First-principles data

[a mean-field microkinetic model on RPBE//rev-vdW-DF2 (worse than guessing on published processes)] thermal TiSi2 ALD with TiCl4 as the precursor followed by SiHCl3 and then H2 as co-reactants on the Si-terminated (111) face of C54 TiSi2, doses: 10 Pa for 2 s then 100 Pa for 10 s then 100 Pa for 10 s, with 5 s purges (remark: this model missed its lab check; saturation is unsure, as dense layers rebuild the surface; no growth of TiSi2; that may be false, as this functional puts deposition too far uphill): net Si atom uptake per ALD cycle at 100 °C = 0.00 atoms/nm², net Ti atom uptake per ALD cycle at 100 °C = 0.00 atoms/nm², net Si atom uptake per ALD cycle at 200 °C = 0.00 atoms/nm², net Ti atom uptake per ALD cycle at 200 °C = 0.00 atoms/nm²
[a mean-field microkinetic model on rev-vdW-DF2 (worse than guessing on published processes)] thermal ALD of TaSi2 on Si-terminated TaSi2(10-12) from Ta(CH3)3Cl2, then SiH2Cl2, doses: 10 Pa for 2 s then 100 Pa for 10 s, with 5 s purges (remark: this model missed its lab check; the model has no sink for the precursor's carbon, so any that stays limits growth; some by-products' volatility is assumed; whether it grows is reversed if a metal atom can join or leave the film with one halogen; saturation is unsure, as dense layers rebuild the surface; no growth of TaSi2; that may be false, as this functional puts deposition too far uphill): net Si atom uptake per ALD cycle at 100 °C = 0.00 atoms/nm², net Ta atom uptake per ALD cycle at 100 °C = 0.00 atoms/nm², net Si atom uptake per ALD cycle at 200 °C = 0.00 atoms/nm², net Ta atom uptake per ALD cycle at 200 °C = 0.00 atoms/nm², net Si atom uptake per ALD cycle at 300 °C = 0.00 atoms/nm², net Ta atom uptake per ALD cycle at 300 °C = 0.00 atoms/nm²
[a mean-field microkinetic model on optB88-vdW//rev-vdW-DF2 (worse than guessing on published processes)] thermal ALD, film: WSi2, starting surface: tetragonal WSi2(112), Si-terminated, pulse sequence: WCl5, SiH4, doses: 10 Pa for 2 s then 100 Pa for 10 s, with 5 s purges (remark: this model missed its lab check; some by-products' volatility is assumed; saturation is unsure, as dense layers rebuild the surface; self-limited growth; the amount may depend on the film's assumed reach): net Si atom uptake per ALD cycle at 400 °C = 13 atoms/nm², net W atom uptake per ALD cycle at 400 °C = 6.4 atoms/nm²